DFT-PBEsol run on orthorhombic In5AlSb6 [Pmm2, no. 25], substitutional Si impurity at the Sb site (Si(Sb)) (site 2 of 4), site fraction 1/12 finished: unit-cell edge length a = 4.520 angstrom, b = 13.52 angstrom, unit cell dimension c = 6.449 angstrom, doped-site bond distance d_avg, averaged over the 4 nearest neighbours = 2.541 angstrom, ΔV_atom/V_atom = -2.491 %
PET-OMAD-S+D3(BJ) (machine-learned potential) run on trigonal Cd2Zn2S3Te [P3m1, no. 156] finished: formation energy from the elements = -0.6 eV/atom